| Crystal | System | Theory | Remark | Fermi-referenced Cu 2p3/2 XPS binding energy calibrated to a single measured peak [eV] | XPS chemical shift of Cu 2p3/2 from the substrate component [eV] |
|---|---|---|---|---|---|
| uncovered (111) face of copper | surface Cu atom (bonded to 9 Cu, and to Cl of the adsorbate; level with the adsorbate-free surface's top heavy atom; one of 6 alike) beside intact adsorbed MoOCl4, coverage 1.14 per nm² | PBEsol ΔSCF on r2SCAN+rVV10 geometries | its lab check passed, but had no case like this; at best metastable, as a reacted form is lower | 932.64 | -0.17 |